Simulation summary

a free-standing (100) film of 8 cation layers cut from polar orthorhombic (Pmn21) HfO2, indexed on a 3.4 × 5.1 × 3.8 Å cell, bare by r2SCAN+rVV10 (remark: not checked against measurements) → average surface M–O_2c bond length 2.01 Å, ⟨q_Bader⟩ of surface O_2c -1.29 e, average surface M–O_3c bond length 2.14 Å, ⟨q_Bader⟩ of surface O_3c -1.33 e
a free-standing (111) film of 2 cation layers cut from polar orthorhombic (Pca21) ZrO2, polar axis c, with 1 × (OH⁻ added on the positive face and H⁺ added on the negative face) per 46 Å² cell by r2SCAN+rVV10 (remark: not checked against measurements) → avg. O bond length (O CN = 2, positive polar face) 2.01 Å, average Bader charge of 2-fold coordinated O on the positive polar surface -1.27 e, avg. O bond length (O CN = 3, positive polar face) 2.17 Å, average Bader charge of 3-fold coordinated O on the positive polar surface -1.32 e, avg. O bond length (O CN = 4, positive polar face) 2.20 Å, average Bader charge of 4-fold coordinated O on the positive polar surface -1.35 e
unsupported ultrathin film of alpha-phase Al2O3 (corundum, R-3c) consisting of 8 cation layers parallel to (10-10), Miller indices referred to a 4.8 × 4.8 × 13.0 Å cell, clean surface by r2SCAN+rVV10 (remark: not checked against measurements) → average surface M–O_2c bond length 1.76 Å, ⟨q_Bader⟩ of surface O_2c -1.63 e, average surface M–O_3c bond length 1.87 Å, ⟨q_Bader⟩ of surface O_3c -1.66 e
freestanding (100) film of orthorhombic TiO2 (brookite, space group Pbca) with a thickness of 10 cation layers, Miller indices referred to a 9.2 × 5.4 × 5.1 Å cell, clean surface by r2SCAN+rVV10 (remark: not checked against measurements) → average surface M–O_2c bond length 1.83 Å, ⟨q_Bader⟩ of surface O_2c -1.06 e, average surface M–O_3c bond length 1.95 Å, ⟨q_Bader⟩ of surface O_3c -1.17 e
free-standing (001) slab of polar orthorhombic (Pca21) Hf0.5Zr0.5O2 with 8 cation layers, polar along c, Hf and Zr ordered in alternate layers, positive face with 2 adsorbed H2O minus 1 H⁺, negative face with 2 adsorbed H2O plus 1 H⁺, all per 26 Å² by r2SCAN+rVV10 (remark: not checked against measurements) → avg. O bond length (O CN = 2, positive polar face) 2.02 Å, average Bader charge of 2-fold coordinated O on the positive polar surface -1.30 e, average M–OH distance for OH bridging 2 metal centers on the P+ side 2.17 Å, mean q_Bader of OH bound to 2 cations (P+ surface) -0.68 e
unsupported 4-cation-layer slab model of the rutile (P42/mnm) SnO2 (110) surface, pristine surfaces, ε_biaxial = -2% by r2SCAN+rVV10 (remark: not checked against measurements) → average surface M–O_2c bond length 1.97 Å, ⟨q_Bader⟩ of surface O_2c -1.21 e, average surface M–O_3c bond length 2.04 Å, ⟨q_Bader⟩ of surface O_3c -1.27 e
unsupported 4-cation-layer slab model of the rutile (P42/mnm) GeO2 (110) surface, pristine surfaces, ε_biaxial = -2% by r2SCAN+rVV10 (remark: not checked against measurements) → average surface M–O_2c bond length 1.78 Å, ⟨q_Bader⟩ of surface O_2c -1.23 e, average surface M–O_3c bond length 1.89 Å, ⟨q_Bader⟩ of surface O_3c -1.28 e